Simulation summary

When a surface Ru atom (bonded to H and 9 Ru; 1.2 Å below the adsorbate-free surface's top heavy atom; one of 2 alike) beside intact adsorbed SiMe3(NHSiMe3) on (2×2)-O_hcp/Ru(0001) at θ_O = 0.25 (coverage 0.99 per nm²) is calculated with PBEsol ΔSCF on r2SCAN+rVV10 geometries (remark: its lab check passed, but had no case like this), the core-level Ru 3d5/2 binding energy (from the Fermi level, calibrated to one measured line) is 279.63 eV and the core-level Ru 3d5/2 binding-energy shift (relative to the substrate's own line) is -0.36 eV.
When a surface Ru atom (bonded to 6 Al and 4 Ru, and to C of the adsorbate; 0.1 Å above the adsorbate-free surface's top heavy atom; one of 2 alike) beside reacted CF2 (split into CF (on Ru) and F (on Al)) on bare RuAl (110) substrate (coverage 1.00 per nm²) is calculated with RPBE ΔSCF on r2SCAN+rVV10 geometries (remark: its lab check passed, but had no case like this; its calibration, in a metal, may not carry over; other products may be lower), the core-level Ru 3d5/2 binding energy (from the Fermi level, calibrated to one measured line) is 279.13 eV.